1. FePt₂Ni [Pmmm]: PET-OMat-S (machine-learned potential) E_f -0.2 eV atom⁻¹
2. Ga2Al4AsPSb4 [P3m1]: PBE+D3 (remark: doubtful: it includes the strain energy of another functional's geometry) E_f -0.2 eV atom⁻¹